DFT results

Q: What does HSE06 hybrid DFT give for the Cs_Rb defect in vacancy-ordered double perovskite PtRb₂Cl₆ (1 out of 8)?
A: The calculated largest gap near E_F is 3.286 eV and the calculated electronic gap between occupied and empty levels is 3.286 eV.

Q: What does r²SCAN+rVV10 give for the Pb_Ag defect (next to 3 Te) in ordered RbAgSe₀.₅Te₀.₅ (#187) (1 out of 8)?
A: The calculated largest gap near E_F is 0.868 eV and the calculated electronic gap between occupied and empty levels is 0.000 eV.

Q: What does r2SCAN meta-GGA give for a neutral F vacancy in NaBiF6 (R-3) (32-atom cell)?
A: The calculated largest gap near E_F is 3.566 eV and the calculated electronic gap between occupied and empty levels is 0.918 eV.

Q: What does r2SCAN meta-GGA give for the Zn_Fe defect in Fe₂Cs₄O₅ (#15) (1 out of 8) (remark: not the ground state)?
A: The calculated largest gap near E_F is 0.633 eV and the calculated electronic gap between occupied and empty levels is 0.543 eV.

Task: estimate the DD-PBE0 result for Pb substituting for Bi in NaBiZr2O6 (R3) (1 in 4).
Answer: calculated largest gap near E_F 2.784 eV, calculated electronic gap between occupied and empty levels 1.555 eV, cell spin magnetic moment 1 Bohr magnetons and maximum local spin moment 0.203 Bohr magnetons

Q: What does HSE06 hybrid DFT give for In substituting for Mg in Mg2C3 (Pnnm) (1 in 16)?
A: The calculated largest gap near E_F is 1.826 eV and the calculated electronic gap between occupied and empty levels is 0.000 eV.

Task: estimate the r²SCAN-L result for the V_O× defect (next to 1 As) in MnY₂AsO₈ (#119) (36 atoms/cell).
Answer: calculated largest gap near E_F 1.261 eV and calculated electronic gap between occupied and empty levels 1.261 eV

Task: estimate the HSE06+D3(BJ) result for Bi₂BaF₁₂ (#2).
Answer: calculated largest gap near E_F 5.401 eV and calculated electronic gap between occupied and empty levels 4.850 eV